Simulation summary

[PET-MAD-S 1.6 (machine-learned potential)] trigonal Ga6P2AsSb3 (space group P3m1): volume = 24.9 Å³/atom
[hybrid DFT (HSE06)] tetragonal CaPdGeSi2 (space group I4mm): volume = 18.3 Å³/atom
[PET-OMat-S (machine-learned potential)] rhombohedral Mg2InAl3O8 (space group R-3m): volume = 10.6 Å³/atom
[mBEEF] Y2LaInO (space group P4/mmm): volume = 23.3 Å³/atom